Formula & Theory & Remark & E$_{ad}$ from the free atom, after surface incorporation or rearrangement [eV] \\
\hline
Mo/Al(100), single adatom at a close-packed step & r2SCAN+rVV10 & this method missed its lab check on metal adatoms; a lower site may have been missed; probably depends on the cell's size; functionals disagree on its spin; one such structure, met by chance & -5.189 \\